Calculated properties

compound; symmetry; system; method; remark; result; expt.
2H-silicon carbide; P6₃mc, No. 186; (101̄0) facet, hydrogen-terminated film, 5.3 Å thick; RPBE; doubtful: it includes the strain energy of another functional's geometry; surface energy relative to the bulk and H2 molecules -0.027 J/m²; -
ordered In₀.₅Ga₀.₅Se; Pmn2₁, No. 31; -; PBE+D3(BJ); -; hole mass (harmonic mean over directions) 0.150 m_e; -
Ru₃IrNi₂Al₆; P4mm, No. 99; point defect V_Al× (next to 6 Al, 2 Ir, 2 Ni and 4 Ru), relative to the pure elements, supercell of 24 atoms; SCAN; doubtful: it includes the strain energy of another functional's geometry; formation energy 4.41 eV; -
ordered W₀.₅Mo₀.₅Si₂; P2, No. 3; point defect Re_W (site 2 of 2), substituted fraction x = 1/6; GGA-PBEsol; -; substitution energy 0.64 eV; -
alpha-cristobalite SiO2; P41212; -; GGA-PBE; -; computed band gap 5.53 eV; SiO2 (α-quartz, P3121): band gap = 8.9 eV
gallium(III) phosphide; -; point defect Pᵢ×, cell size N_atoms = 32; r²SCAN; -; largest shift of a host atom 0.739 Å; -
boron phosphide; P6₃/mmc, No. 194; point defect V_B×, cell size N_atoms = 48; r2SCAN+rVV10; -; "mean outward shift of the defect site's first shell of neighbours -0.063 Å; largest shift of a host atom 0.063 Å"; -
TiBiRu₂O₆; R3, No. 146; -; r²SCAN; -; largest spin moment on one atom 0.566 μB; -